transition-state theory on optB88-vdW//r²SCAN+rVV10 predicts that the reaction C6H9* + H2 → hexyne + H* at a full inhibitor layer of 3-hexyne (bound by hexyne → C6H9* + ½ H2; 2.7 per nm²) on bare Cu(111) (1.48 nm² cell, gas at 10 Pa) (remark: r2SCAN+rVV10 missed its lab check on layers' densities and losses) has a Arrhenius activation energy of desorption of the gaseous product (250 °C) of 1.25 eV and a log10 of the rate constant of desorption of the gaseous product in s⁻¹ (250 °C) of 7.0.
r2SCAN predicts that an H atom (neighbours Zn at 1.68 Å (which has 4 O), Zn at 2.00 Å (5 O), Zn at 2.24 Å (4 O); nearest O at 2.14 and 2.21 Å) with the most spin in its sphere at interstitial H (charge 0; as H on metal; nearest metals Zn at 1.7 Å, Zn at 2.0 Å, Zn at 2.2 Å, Zn at 2.7 Å and Zn at 2.8 Å) in amorphous In-Zn oxide (In:Zn = 1:3) (remark: a learned potential made the glass; the structure isn't a minimum in HSE06; this form is never the stable one in HSE06) has an isotropic ¹H hyperfine coupling of 805 MHz, a principal ¹H hyperfine value (smallest in size) of 801 MHz, a principal ¹H hyperfine value (middle in size) of 805 MHz and a principal ¹H hyperfine value (largest in size) of 809 MHz.
PBEsol on r²SCAN geometries gives Sb_Mo at the (112) CTB in cubic Mo in Im-3m, no. 229 (remark: not checked against measurements) a segregation energy (on the site nearest the fault plane, negative if bound) of -0.266 eV.
r²SCAN ΔSCF on HSE06 geometries predicts that an Al atom (bonded to 4 O at 1.78 to 1.83 Å; 2.2 Å from the defect's centre; 1.2 Å into the amorphous Al2O3 from the interface) at an O vacancy (charge +2; 0.4 Å into the amorphous Al2O3 from the interface) in a stack of amorphous Al2O3 on amorphous InGaZnO4 (remark: atoms' shifts narrowly missed their lab check; one small model of the interface; includes a wider rearrangement of the stack; atoms move off their sites; the frozen core made Al's shifts 12% off in test molecules) has a core-level Al 2p binding-energy shift (relative to the same atom without the defect) of 0.44 eV.
r2SCAN gives a regular arsenic-arsenic bond near the interface of Al₂O₃ with the arsenic-terminated (001) face of In₀.₅Ga₀.₅As (1.2 Å into the In0.5Ga0.5As from interface 2, the lower As-terminated (001) face of In0.5Ga0.5As against Al2O3, total charge +1, reaction: among the atoms of As-H-As, a step that breaks As-As and As-H and forms As-As and O-H) (remark: one path at one site in one model; a more direct path may be much lower; more than one step, with one saddle converged; not checked against measurements) a forward barrier of 1.80 eV and a reverse barrier of 0.64 eV.
r²SCAN+rVV10 gives a Ge substitutional on In in As1 In1 a Bader charge of the Ge atom (defect charge +1) of 0.55 e.
r2SCAN predicts that a Ga atom (neighbours O at 1.85, 1.85 and 1.89 Å; nearest metal Ga at 2.96 Å; 1.71 Å from the defect) with the most spin in its sphere at an O vacancy (charge +1; the missing O was bonded to 1 In and 2 Ga; nearest metals Ga at 1.7 Å, Ga at 2.2 Å, In at 2.5 Å, Ga at 3.1 Å and Ga at 3.4 Å) in a-In–Ga–Zn–O with cation ratio In:Ga:Zn = 1:4:1 (remark: not checked against measurements; a learned potential made the glass; this method's Ga and In couplings were 30 to 70% too small in two measured radicals; the isotropic part lacks core polarization; this form is never the stable one in HSE06) has an isotropic ⁶⁹Ga hyperfine coupling of 2572 MHz, a principal ⁶⁹Ga hyperfine value (smallest in size) of 2496 MHz, a principal ⁶⁹Ga hyperfine value (middle in size) of 2500 MHz and a principal ⁶⁹Ga hyperfine value (largest in size) of 2719 MHz.
rev-vdW-DF2 gives adsorbed SiCl₂F₂ on Si-terminated Mo₅Si₃(110) (remark: this method missed its lab check) an adsorption energy (negative if bound) of -0.34 eV and a formation energy (against HF(g), SiH4(g), HCl(g) and H2(g)) of -4.47 eV.